Q: What does HSE06 give for La incorporated on the Y sublattice in YRu2GeC (Cmcm) (16.7% La)?
A: The density of states within about 0.4 eV of the Fermi level is 0.417 states/eV per atom.

Q: What does r2SCAN give for TiAu (P4/mmm)?
A: The density of states within about 0.4 eV of the Fermi level is 1.179 states/eV per atom.

Q: What does r2SCAN give for Al incorporated on the Pt sublattice (site 2 of 2) in FePt3 (P4/mmm) (1 in 24)?
A: The density of states within about 0.4 eV of the Fermi level is 0.652 states/eV per atom, the net spin moment of the cell is 0.042 μB and the largest spin moment on one atom is 3.630 μB.

Task: estimate the r2SCAN result for a neutral Ag vacancy (site 1 of 4) in Ag5Al3 (P-4m2) (32-atom cell).
Answer: density of states within about 0.4 eV of the Fermi level 0.252 states/eV per atom

Task: estimate the r2SCAN result for a neutral Pt vacancy in PtCu3Al (R3m) (35-atom cell).
Answer: density of states within about 0.4 eV of the Fermi level 0.384 states/eV per atom

Task: estimate the LDA result for RuNbO4 (P-421m).
Answer: density of states within about 0.4 eV of the Fermi level 0.361 states/eV per atom

Q: What does LDA give for Na3Li3Zn2NiO6 (P31m)?
A: The density of states within about 0.4 eV of the Fermi level is 0.282 states/eV per atom, the spin polarisation near the Fermi level is -99.77 % and the largest spin moment on one atom is 1.444 μB.

Q: What does r2SCAN give for Lu substituting for Y in Y3Rh2NiIn3 (P31m) (1 in 9)?
A: The density of states within about 0.4 eV of the Fermi level is 0.610 states/eV per atom.

Q: What does r2SCAN give for Sb incorporated on the Sn sublattice (next to 4 Sn and 2 Te) in Sn3Te (P4/mmm) (1 in 24)?
A: The density of states within about 0.4 eV of the Fermi level is 0.415 states/eV per atom.

Q: What does PBEsol give for V3Mo5 (Im-3m)?
A: The density of states within about 0.4 eV of the Fermi level is 0.656 states/eV per atom.

Q: What does PBEsol give for Zn2Sn2PBi2Sb (P1)?
A: The density of states within about 0.4 eV of the Fermi level is 0.098 states/eV per atom and the energy of mixing from Zn2Sn2PSb3 and Zn2Sn2PBi3 in the C2 structure is -0.722 meV/atom.

Q: What does optB88-vdW give for W incorporated on the Cr sublattice in Z-phase NbCrN (1 in 8)?
A: The density of states within about 0.4 eV of the Fermi level is 0.396 states/eV per atom.

Q: What does OFR2 give for MnIr3 (I4/mmm)?
A: The density of states within about 0.4 eV of the Fermi level is 0.902 states/eV per atom and the largest spin moment on one atom is 3.068 μB.

Task: estimate the LDA result for Y4FeZn3 (P4/mmm).
Answer: density of states within about 0.4 eV of the Fermi level 1.128 states/eV per atom, spin polarisation near the Fermi level -30.64 % and largest spin moment on one atom 1.729 μB

Q: What does PBEsol give for Mg substituting for Nb (11-fold site) in Nb5Si3 (Fmmm) (1 in 20)?
A: The density of states within about 0.4 eV of the Fermi level is 0.399 states/eV per atom.

Task: estimate the r2SCAN result for Au substituting for Ni in RhNiP (P4/nmm) (1 in 8).
Answer: density of states within about 0.4 eV of the Fermi level 0.237 states/eV per atom